We ran LDA on a two-dimensional crystal of ZrTiSeS3O2 (+4% in-plane biaxial strain) (remark: doubtful) and found that its conduction band minimum below the vacuum level is 4.82 eV. We ran GGA-PBE on a two-dimensional crystal of ZrSSe (remark: doubtful) and found that its conduction band minimum below the vacuum level is 5.09 eV. We ran WC on a two-dimensional crystal of GeBiSbTe4 and found that its conduction band minimum below the vacuum level is 4.14 eV. We ran HSE06 on a two-dimensional crystal of NbMo2ReS8 (+1% in-plane biaxial strain) and found that its conduction band minimum below the vacuum level is 4.47 eV. When a two-dimensional crystal of W2SSe3 is calculated with GGA-PBEsol (remark: doubtful), the conduction band minimum below the vacuum level is 3.43 eV. When a two-dimensional crystal of BiSBr (+0.75% in-plane biaxial strain) is calculated with GGA-PBE, the conduction band minimum below the vacuum level is 5.04 eV. We ran GGA-PBEsol on a sheet of Ga2SeS (remark: doubtful) and found that its conduction band minimum below the vacuum level is 3.83 eV. We ran optB88-vdW on a two-dimensional crystal of BiSbS3 (+1.6% in-plane biaxial strain) (remark: doubtful) and found that its conduction band minimum below the vacuum level is 5.84 eV.